Ba2CrO3F (P4/nmm), neutral Ba vacancy (next to 5 F and 4 O), 28-atom cell / LDA+U / net spin moment of the cell 10 μB / largest spin moment on one atom 2.734 μB
BiZr (001) (P4/nmm), film 12.5 angstroms in thickness / rMS-RPBEl / density of states within about 0.2 eV of the Fermi level 0.607 states/eV per atom
CuTa8N9 (R3m), far configuration / DFT-r2SCAN / density of states within about 0.4 eV of the Fermi level 0.261 states/eV per atom / interaction energy of the pair (negative for attraction) -0.014 eV
ε-InSe, point defect Ru_Se (site 1 of 2), sublattice concentration 1/16 / TASK / net spin moment of the cell 2 μB / largest spin moment on one atom 1.890 μB
SnNiPtSc (110) (F-43m), film 6.8 angstroms in thickness / DFT-HSE06 / computed band gap 0.00 eV
NiNbAs, thin (100)-oriented layer, around 9 angstroms thick, outermost arsenic swapped out for antimony / DFT-HSE06 / density of states within about 0.2 eV of the Fermi level 0.394 states/eV per atom
Na3ScBr6 (P-31c), (0001) surface, 12.9 Å film / CHGNet 0.3.0 (machine-learned potential) / surface energy 0.04 J/m2
CsBr3 (Pnma) / HISS / computed smallest direct gap 4.099 eV